PBE run on L12 Pt3Zn (space group Pm-3m), +3% uniaxial strain along [001] (remark: doubtful) finished: Fermi-surface average of v_F = 4.073 10⁵ m/s
PBEsol run on silver sulphide (space group Cmcm, No. 63), -2.4% (100) biaxial strain finished: strain energy per atom = 2.136 meV/atom, direction-averaged in-plane stress σ_ip (positive for tension) = -0.832 GPa
PBEsol run on ZrGeO4 (space group Cmmm) finished: directional harmonic mean hole mass ⟨1/m_h*⟩⁻¹ = 1.697 m₀, G_H = 107.0 GPa, VRH Young's modulus = 275.9 GPa
PBEsol run on AlGa3N2As2 (space group Cmm2, No. 35), +2% (001) biaxial strain finished: cell length a = 7.256 Å, cell parameter along the b axis = 7.332 Å, c = 4.955 Å, density ρ = 5.216 g/cm^3, mean distance to the closest neighbouring atom = 2.115 Å, shortest N–X distance (X in the first shell) = 1.971 Å
PBE run on Cr3TiO6 (space group R3, No. 146) finished: total magnetic moment per atom = 0.20 Bohr magnetons per atom
WC run on Al2CuRu (space group Cmme, No. 67), +1.2% [100] uniaxial strain finished: density of electronic states g(E) within roughly 0.2 eV on either side of the Fermi level = 0.502 states/eV per atom
PBE0@PBE run on In3Se2S (space group Cm, No. 8), +2% (100) biaxial strain finished: calculated direct gap E_g,dir = 1.510 eV
PBEsol run on L21 SnMnNi2, +1.6% equibiaxial strain in (111), other strain components zero finished: density of electronic states g(E) within roughly 0.2 eV on either side of the Fermi level = 0.656 states/eV per atom, Fermi-surface average of v_F = 4.401 10⁵ m/s, electron spin polarization in an energy window around E_F = -27.09 %, maximum spin magnetic moment on a single atom = 3.425 μ_B, strain energy per atom = 7.317 meV/atom, direction-averaged in-plane stress σ_ip (positive for tension) = 5.668 GPa
PBE run on MgMnO3 (space group R-3) finished: CBM effective mass = 4.62 m₀
PBE run on Re8Ti2ZrHf (space group P3m1, No. 156) finished: formation enthalpy = -0.29 eV atom⁻¹
PBE run on SnZrSr2O6 (space group I4/m, No. 87), -1% (110) biaxial strain finished: strain energy per atom = 2.790 meV/atom, direction-averaged in-plane stress σ_ip (positive for tension) = -3.196 GPa
PET-OMat-S (machine-learned potential) run on CuInSn2 (space group P-3m1) (remark: without LO-TO splitting) finished: top zone-centre optical mode = 154 cm^-1